First-principles data

r2SCAN+U predicts that GdYFe2O6 [Pmc21] has an electron density of states mass of 3.9 m_e, an effective density of conduction states at 300 K of 1.9e+20 per cm³, a distance to the next conduction band of its spin of 0.02 eV, a hole mass of 2.5 m_e, a hole density of states mass of 2.9 m_e and an effective density of valence states at 300 K of 1.3e+20 per cm³. r²SCAN predicts that monoclinic Ag5SbO4 [C2/m] has a reflectance (450 nm) of 24 %, a reflectance (550 nm) of 23 %, a reflectance (633 nm) of 23 % and a reflectance (650 nm) of 23 %. GW (G₀W₀@r2SCAN) predicts that Ba3Ti3O6(BO3)2 [P-62m] has a computed band gap of 4.14 eV. r2SCAN+rVV10 gives EuPo [Fm-3m] a colour CIELAB (L*) of 56, a colour CIELAB (a*) of 0.00, a colour CIELAB (b*) of -9 and a colour CIELAB (C*) of 9. r2SCAN+rVV10 gives rhombohedral Nb2PTe2 [R-3m] a resistivity times mean free path along worst axis of 170 ×10⁻¹⁶ Ω m². r²SCAN gives monoclinic Y5PdS4 [C2/m] an elastic constant (C44) of 42.7 GPa, an elastic constant (C55) of 51.6 GPa, an elastic constant (C66) of 71.5 GPa, an elastic constant (C15) of -7.7 GPa, an elastic constant (C25) of -18.5 GPa and an elastic constant (C35) of 20.0 GPa. r2SCAN+rVV10 shifted to the HSE06 gap predicts that orthorhombic La2SeS2 [Cmc21] has a computed onset above band gap of 0.62 eV, an onset of direct absorption at 10 per μm of 3.00 eV, a direct absorption at 589 nm of 1.3 per μm and an efficiency of an ideal solar cell 0.5 μm thick by direct absorption of 13.9 %. r2SCAN+rVV10 shifted to the HSE06 gap gives monoclinic AcNpN2I [P21/m] a refractive index at 589 nm (at 45° from a) of 2.41, a refractive index at 589 nm (along b) of 3.16 and a refractive index at 589 nm (at 29° from c) of 3.16. r2SCAN + SOC gives rhombohedral RaThSb2 [R-3m] a valence split off energy of 0.61 eV, a valence spin splitting of 0.00 meV, a valence spin splitting coefficient α of 0.00 eV Å, a conduction spin splitting of 0.00 meV and a conduction spin splitting coefficient α of 0.00 eV Å. r²SCAN gives ErZnGa [P63/mmc] a bulk modulus of 84 GPa. r2SCAN+U gives CrTiO3 [P1] a bulk over shear modulus of 2.22, a longitudinal sound speed of 8.47 km/s, a transverse sound speed of 4.49 km/s, a mean sound speed of 5.02 km/s, a Debye temperature of 688 K and a minimum lattice thermal conductivity of 2.1 W/(m K). r²SCAN predicts that orthorhombic NiPd6Zn5 [Cmmm] has a log moment slope with log volume of 2.15 and a hydrostatic bulk modulus of 162 GPa. HSE gives monoclinic K2SrVB5O12 [P21] a computed least direct gap of 5.70 eV and a computed band gap with spin-orbit coupling of 5.69 eV. r²SCAN predicts that trigonal Ca2MgO3 [P-3m1] has an electrons per atom (filled shells, O 2p) of 5.4 and a band centre from the valence band top (filled shells, O 2p) of -1.32 eV. r²SCAN predicts that ZrTi3Nb3 [P21/m] has a formation energy of 0.08 eV/atom. r²SCAN gives monoclinic Rb2HfSi2O7 [P21/m] an electron effective mass of 0.54 m_e. r²SCAN predicts that hexagonal LaPt4Zn [P-6m2] has a mean Bader basin volume (La) of 20.7 Å³, a mean Bader basin volume (Pt) of 19.5 Å³ and a mean Bader basin volume (Zn) of 12.0 Å³. r²SCAN gives NaBa2Al2H11 [I4/mmm] an electron density of states mass of 1.2 m_e, an effective density of conduction states at 300 K of 3.2e+19 per cm³, a distance to the next conduction band of 0.41 eV, a hole mass of 0.98 m_e, a hole density of states mass of 1.0 m_e and an effective density of valence states at 300 K of 2.5e+19 per cm³. r2SCAN+rVV10 shifted to the HSE06 gap predicts that monoclinic CuAsF5 [C2/c] has an onset of direct absorption at 1 per μm of 4.83 eV, a computed onset above band gap of 0.13 eV, an onset of direct absorption at 10 per μm of 5.23 eV, a direct absorption at 589 nm of 0.00 per μm and an efficiency of an ideal solar cell 0.5 μm thick by direct absorption of 0.0 %. r2SCAN+rVV10 predicts that ZnMnCr4Te8 [F-43m] has a site moments (Mn) of 4.24 μB and a site moments (Cr) of 3.20 μB. r²SCAN predicts that rhombohedral MgPd4Ga3 [R3] has a formation energy of -0.67 eV/atom. r²SCAN predicts that NbPd14Ag [P4/mmm] has a volume of 15.2 Å³/atom. r²SCAN gives monoclinic RhTi2S4 [C2/m] a mean Bader charge (Rh) of 0.46 e, a mean Bader charge (Ti) of 1.71 e and a mean Bader charge (S) of -0.97 e. r2SCAN+rVV10 gives rhombohedral CsRb4CuSb2 [R-3m] a mean Bader charge (Cs) of 0.66 e, a mean Bader charge (Rb) of 0.70 e, a mean Bader charge (Cu) of -0.37 e and a mean Bader charge (Sb) of -1.55 e.